Calculated properties

* InCuSSe (I2$_1$2$_1$2$_1$, #24), substitutional Zn impurity at the Cu site, site fraction 1/8: r²SCAN+SOC (remark: doubtful: it includes the strain energy of another functional's geometry) substitutional energy 0.2 eV
* Sn$_5$Ge$_2$Si$_5$ (P3m1, #156), substitutional P impurity at the Si site (site 5 of 5), site fraction 1/15: DFT-LDA substitutional energy 0.4 eV
* AlCu$_2$CaS$_4$ (I-42m, #121), substitutional Ge impurity at the Al site, site fraction 1/4: hybrid DFT (HSE06) (remark: doubtful: it includes the strain energy of another functional's geometry) substitutional energy 1.4 eV
* LaScIn (P4/nmm), Sn substituting for In, 1 in 8: SOGGA (remark: doubtful: it includes the strain energy of another functional's geometry) substitutional energy -1.0 eV
* D019 trititanium aluminide, substitutional Hg impurity at the Al site, site fraction 1/12: MACE-MPA-0 (machine-learned potential) substitutional energy 1.1 eV
* Co$_3$V (Pm-3m, #221), substitutional Sb impurity at the Co site, site fraction 1/24: hybrid DFT (HSE06) substitutional energy 0.2 eV
* AlN (Fm-3m), Pd substituting for Al, 1 in 27: PET-OMat-S+D3(BJ) (machine-learned potential) substitutional energy 6.4 eV
* Pt3Al (P4/mbm), Sn substituting for Pt (site 3 of 3), 1 in 24: DFT (r2SCAN) (remark: doubtful: a label or description may not fit the structure that was computed) substitutional energy -0.2 eV
* ZrPdAg (P4/nmm), W substituting for Zr, 1 in 8: hybrid DFT (HSE06) (remark: doubtful: it includes the strain energy of another functional's geometry) substitutional energy 1.4 eV
* La$_2$MgGeO$_6$ (R-3, #148), substitutional Ta impurity at the La site, site fraction 1/6: LAK (remark: doubtful: it includes the strain energy of another functional's geometry) substitutional energy 4.5 eV
* Ba2MgMoO6 (Fm-3m), Cl substituting for O, 1 in 24: DFT (r2SCAN) substitutional energy 3.3 eV
* strontium dialuminate (C2/c, #15), substitutional Ag impurity at the Sr site, site fraction 1/4: r²SCAN+D3(BJ)-ATM substitutional energy 8.2 eV